Simulation summary

triclinic C<sub>48</sub>H<sub>20</sub>Cl<sub>4</sub> (P-1) / HSE06+D3(BJ) / calculated smallest direct gap 2.770 eV